the reaction Rh(MeCp)(chd)* → Rh(MeCp)* + chd* on Rh(111) precovered with 5.7 NH per nm², 1.57 nm² cell, chd: 1,3-cyclohexadiene
functional: RPBE//rev-vdW-DF2
remark: DFT didn't follow the whole path
ETS relative to the gas-phase reactant: 1.88 eV

surface reaction H2O_ads → OH_ads + H_ads on Mo(110) with 2.9 × 10¹⁴ cm⁻² of preadsorbed (CH3)3CN, supercell area of 1.75 nm²
functional: rev-vdW-DF2
remark: this method missed its lab check on clean surfaces' barriers; any barrier to entering the layer is left out
ETS relative to the gas-phase reactant: -0.19 eV

O2(a) → 2 O(a) over Ru(0001) predosed with Cl to 5.9 atoms/nm², supercell area of 1.02 nm²
functional: r²SCAN+rVV10//rev-vdW-DF2
remark: the same calculation in rev-vdW-DF2 missed its lab check on clean surfaces' barriers; any barrier to entering the layer is left out
ETS relative to the gas-phase reactant: -1.63 eV